First-principles data

a-Ga-Zn-O (Ga:Zn = 1:1) containing an H_i defect, realization no. 7 of the 162-atom cell, electron chemical potential at the CBM, atomic reference ½H$_{2}$ / HISS (remark: a learned potential made the glass; not checked against measurements) / formation energy at the most stable site (charge +1): -0.04 eV / formation energy at the most stable site (charge -1, counting only the hydride at -1): -0.37 eV / formation energy at the most stable site (charge -1, as a hydroxyl beside two trapped electrons): 0.07 eV
amorphous In-Ga-Zn oxide (In:Ga:Zn = 1:4:1), Ga atom (bonded to 4 O; 2.87 Å from the defect) at interstitial H (charge -1; as H on metal; nearest metals Ga at 1.6 Å, Ga at 2.5 Å, In at 2.7 Å, Ga at 2.9 Å and Ga at 3.4 Å) / HSE06 on r2SCAN geometries (remark: such values missed their lab check; a learned potential made the glass; usually not the lowest form at this charge) / quadrupole coupling C_Q of ⁷¹Ga: -15.5 MHz
gas-phase dissociation InMe2Et⁺ → InMe2⁺ + C2H5 / ωB97M-V//ωB97X-D3(BJ) (remark: not checked against measurements) / dissociation energy at 0 K: 0.70 eV
clean (001)-oriented slab of monoclinic HfO$_{2}$, etch step *HfF2 + HF(g) → *HfF2-F + H (on 1 O) (HF splitting its H-F bond; once the site has reacted with 2 HF), lateral cell area of 1.06 nm² / r2SCAN+rVV10 (remark: the product is barely a minimum; the surface is metastable, as it has a lower form) / zero-point correction to the reaction energy (from the separated reactants to the product): 0.10 eV